DFT results

r2SCAN+rVV10 predicts that a gain peak (mostly the O-H stretch of OH bonded to Hf and Si) in the infrared difference spectrum (after less before, reacting groups only, field normal to the surface, 20 cm-1 line width) of the step O-HfCl(OH)2* + H2O → O-Hf(OH)3* + HCl (earlier: HfCl4 binds at O-H and loses Cl as HCl, then H2O replaces the grafted group's Cl with OH, releasing HCl (twice)) on α-cristobalite SiO2(101) with 4.9 single silanols per nm² (1.6 nm² cell) (remark: such values missed their lab check in r2SCAN+rVV10; the product may have lower forms) has a harmonic vibrational wavenumber ν̃ of 3697 cm-1.